Q: What does PBE give for BaTiTe3 [#194]?
A: The electronic density of states near the Fermi level (within about 0.2 eV) is 0.432 states/eV per atom.

Q: What does PBEsol give for Lu2InGaO6 [P-3m1]?
A: The lowest optical phonon frequency at Γ (imaginary shown as negative) is -65.83 cm⁻¹.

Q: What does r²SCAN give for Pb3SSe2 [C2/m]?
A: The calculated minimum vertical band gap is 0.660 eV.

Task: estimate the SevenNet-0 (machine-learned potential) result for Sc8P3I3 [#12].
Answer: formation enthalpy -0.9 eV per atom